Simulation summary

Within r2SCAN+rVV10, Hf2 N5 Sc3 [#139] is found to have a Wulff-averaged surface energy of 1.82 J/m^2, a flatness of the Wulff polyhedron of 1.05, an equilibrium crystal shape (ECS) elongation of 1, a sphericity of the equilibrium crystal shape of 0.81 and an E_f of a 5 nm nanoparticle of -2.030 eV/atom.

Within r2SCAN+rVV10, KSrAuTe [P4/mmm] (face: (0 0 1)) is found to have a Wulff-averaged surface energy of 0.33 J/m^2, an area fraction of the dominant facet family in the Wulff shape of 61 %, a flatness of the Wulff polyhedron of 1.26, an equilibrium crystal shape (ECS) elongation of 1, an E_f of a 5 nm nanoparticle of -0.941 eV/atom and an A({001})/A_total from the Wulff construction of 37 %.

Within r2SCAN meta-GGA, O2 Pd1 [#12] is found to have a Wulff-averaged surface energy of 0.77 J/m^2, an area fraction of the dominant facet family in the Wulff shape of 39 %, a flatness of the Wulff polyhedron of 3.81, an equilibrium crystal shape (ECS) elongation of 1.26, a sphericity of the equilibrium crystal shape of 0.64 and an E_f of a 5 nm nanoparticle of -0.331 eV/atom.

Within r2SCAN+rVV10, Ba2 C12 Cs1 La1 Pt2 Zn2 [#164] is found to have a Wulff-averaged surface energy of 0.84 J/m^2, an area fraction of the dominant facet family in the Wulff shape of 66 %, a flatness of the Wulff polyhedron of 3.94, an equilibrium crystal shape (ECS) elongation of 1, a sphericity of the equilibrium crystal shape of 0.68 and an E_f of a 5 nm nanoparticle of -0.190 eV/atom.

Ca3 N2 [#2] was studied in r2SCAN meta-GGA, where its Wulff-averaged surface energy equals 0.45 J/m^2, its area fraction of the dominant facet family in the Wulff shape equals 65 %, its flatness of the Wulff polyhedron equals 3.5, its equilibrium crystal shape (ECS) elongation equals 1.16, its sphericity of the equilibrium crystal shape equals 0.67 and its E_f of a 5 nm nanoparticle equals -0.773 eV/atom.

Cs1 Ir3 O6 [#162] was studied in r2SCAN meta-GGA, where its Wulff-averaged surface energy equals 0.56 J/m^2, its flatness of the Wulff polyhedron equals 2.94, its equilibrium crystal shape (ECS) elongation equals 1, its sphericity of the equilibrium crystal shape equals 0.78 and its E_f of a 5 nm nanoparticle equals -0.850 eV/atom.

S24 V13 [#12] was studied in r2SCAN meta-GGA, where its Wulff-averaged surface energy equals 0.14 J/m^2, its area fraction of the dominant facet family in the Wulff shape equals 60 %, its flatness of the Wulff polyhedron equals 2.48, its equilibrium crystal shape (ECS) elongation equals 1.47 and its E_f of a 5 nm nanoparticle equals -1.022 eV/atom.

Within r2SCAN meta-GGA, Bi4 Mo26 Rb1 [#123] is found to have a Wulff-averaged surface energy of 0.62 J/m^2, an area fraction of the dominant facet family in the Wulff shape of 79 %, a flatness of the Wulff polyhedron of 6.94, an equilibrium crystal shape (ECS) elongation of 1, a sphericity of the equilibrium crystal shape of 0.52 and an E_f of a 5 nm nanoparticle of 0.207 eV/atom.

Within r2SCAN meta-GGA, Tl2OsO5 [P63/m] is found to have a Wulff-averaged surface energy of 0.20 J/m^2, a flatness of the Wulff polyhedron of 1.8, an equilibrium crystal shape (ECS) elongation of 1, a sphericity of the equilibrium crystal shape of 0.91 and an E_f of a 5 nm nanoparticle of -0.991 eV/atom.

Within r2SCAN meta-GGA, scrutinyite (PbO2) (remark: with most of the surface rearranged) is found to have a Wulff-averaged surface energy of 0.92 J/m^2, an area fraction of the dominant facet family in the Wulff shape of 38 %, a flatness of the Wulff polyhedron of 1.14, an equilibrium crystal shape (ECS) elongation of 1.12, a sphericity of the equilibrium crystal shape of 0.92 and an E_f of a 5 nm nanoparticle of -0.860 eV/atom.

Within r2SCAN meta-GGA, O6 Sb1 Te1 Tl1 [#163] (face: (0 0 1)) is found to have a Wulff-averaged surface energy of 0.38 J/m^2, an area fraction of the dominant facet family in the Wulff shape of 62 %, a flatness of the Wulff polyhedron of 4.24, an equilibrium crystal shape (ECS) elongation of 1, a sphericity of the equilibrium crystal shape of 0.68 and an E_f of a 5 nm nanoparticle of -1.163 eV/atom.

alpha-Zr [P63/mmc] was studied in r2SCAN meta-GGA, where its Wulff-averaged surface energy equals 1.80 J/m^2, its area fraction of the dominant facet family in the Wulff shape equals 34 %, its flatness of the Wulff polyhedron equals 1, its equilibrium crystal shape (ECS) elongation equals 1.06, its sphericity of the equilibrium crystal shape equals 0.98 and its E_f of a 5 nm nanoparticle equals 0.335 eV/atom. Measurements on it find a mean surface energy of 1.9 J/m² (α (hcp)).

Within r2SCAN meta-GGA, ZnSc3Ga3O10 [P2/m] is found to have a Wulff-averaged surface energy of 0.78 J/m^2, an area fraction of the dominant facet family in the Wulff shape of 59 %, a flatness of the Wulff polyhedron of 2.57, an equilibrium crystal shape (ECS) elongation of 1.02, a sphericity of the equilibrium crystal shape of 0.74 and an E_f of a 5 nm nanoparticle of -2.720 eV/atom.

Within r2SCAN meta-GGA, Cs1 Ge2 Ir2 [#139] is found to have a Wulff-averaged surface energy of 0.64 J/m^2, an area fraction of the dominant facet family in the Wulff shape of 55 %, a flatness of the Wulff polyhedron of 2.77, an equilibrium crystal shape (ECS) elongation of 1, a sphericity of the equilibrium crystal shape of 0.79 and an E_f of a 5 nm nanoparticle of -0.163 eV/atom.

Within r2SCAN+rVV10, Al6 Rb7 Si6 [#69] is found to have a Wulff-averaged surface energy of 0.15 J/m^2, an area fraction of the dominant facet family in the Wulff shape of 70 % and an E_f of a 5 nm nanoparticle of -0.005 eV/atom.

Within r2SCAN meta-GGA, Mo2 N9 Ti6 [#71] is found to have a Wulff-averaged surface energy of 1.15 J/m^2, an area fraction of the dominant facet family in the Wulff shape of 70 %, a flatness of the Wulff polyhedron of 1, an equilibrium crystal shape (ECS) elongation of 1.17, a sphericity of the equilibrium crystal shape of 0.80 and an E_f of a 5 nm nanoparticle of -1.377 eV/atom.

Within r2SCAN meta-GGA, Au1 Ta3 [#129] is found to have a Wulff-averaged surface energy of 2.19 J/m^2, an area fraction of the dominant facet family in the Wulff shape of 27 %, a flatness of the Wulff polyhedron of 1.3, an equilibrium crystal shape (ECS) elongation of 1, a sphericity of the equilibrium crystal shape of 0.93 and an E_f of a 5 nm nanoparticle of 0.210 eV/atom.

Within r2SCAN+rVV10, Rh2InP2 [I4/mmm] (face: (0 0 1)) is found to have a Wulff-averaged surface energy of 0.66 J/m^2, an area fraction of the dominant facet family in the Wulff shape of 52 %, a flatness of the Wulff polyhedron of 3.09, an equilibrium crystal shape (ECS) elongation of 1, a sphericity of the equilibrium crystal shape of 0.77 and an A({001})/A_total from the Wulff construction of 52 %.

Ge1 O14 Ta2 Zr4 [#15] was studied in r2SCAN meta-GGA, where its Wulff-averaged surface energy equals 0.56 J/m^2, its area fraction of the dominant facet family in the Wulff shape equals 67 %, its flatness of the Wulff polyhedron equals 3.9, its equilibrium crystal shape (ECS) elongation equals 1.1, its sphericity of the equilibrium crystal shape equals 0.66 and its E_f of a 5 nm nanoparticle equals -3.192 eV/atom.

I4 Nb4 Se9 [#129] was studied in r2SCAN+rVV10, where its Wulff-averaged surface energy equals 0.19 J/m^2, its area fraction of the dominant facet family in the Wulff shape equals 43 %, its flatness of the Wulff polyhedron equals 2.22, its equilibrium crystal shape (ECS) elongation equals 1, its sphericity of the equilibrium crystal shape equals 0.80 and its E_f of a 5 nm nanoparticle equals -0.624 eV/atom.

B4 Cs3 In4 N4 [#187] was studied in r2SCAN+rVV10, where its Wulff-averaged surface energy equals 0.26 J/m^2, its area fraction of the dominant facet family in the Wulff shape equals 78 %, its flatness of the Wulff polyhedron equals 8.07, its equilibrium crystal shape (ECS) elongation equals 1 and its sphericity of the equilibrium crystal shape equals 0.50.

orthorhombic Ta3N5 was studied in r2SCAN meta-GGA, where its Wulff-averaged surface energy equals 1.31 J/m^2, its area fraction of the dominant facet family in the Wulff shape equals 43 %, its flatness of the Wulff polyhedron equals 1.06, its equilibrium crystal shape (ECS) elongation equals 1.07, its sphericity of the equilibrium crystal shape equals 0.87 and its E_f of a 5 nm nanoparticle equals -1.131 eV/atom.

Within r2SCAN meta-GGA, Ga1 Sb2 Tm6 [#189] (face: (0 0 1)) is found to have a Wulff-averaged surface energy of 1.07 J/m^2, an area fraction of the dominant facet family in the Wulff shape of 45 %, a flatness of the Wulff polyhedron of 1, an equilibrium crystal shape (ECS) elongation of 1.11, a sphericity of the equilibrium crystal shape of 0.96 and an E_f of a 5 nm nanoparticle of -0.573 eV/atom.

Within r2SCAN meta-GGA, Ga3 Mn1 O6 [#2] is found to have a Wulff-averaged surface energy of 0.83 J/m^2, an area fraction of the dominant facet family in the Wulff shape of 44 %, a flatness of the Wulff polyhedron of 1.52, an equilibrium crystal shape (ECS) elongation of 1.32, a sphericity of the equilibrium crystal shape of 0.80 and an E_f of a 5 nm nanoparticle of -1.984 eV/atom.